DFT results

1. ordered CdTe0.8Se0.2 in P3m1, trigonal, Al interstitial: r2SCAN+rVV10 change of the cell's net moment with one Al atom added 0.00 μB
2. Y3Zn7Ga4 in C2/m, interstitial Al: r2SCAN meta-GGA change of the cell's net moment with one Al atom added 0.00 μB
3. BaNiO2 in Cmcm, orthorhombic, Al interstitial: r2SCAN meta-GGA change of the cell's net moment with one Al atom added 3 μB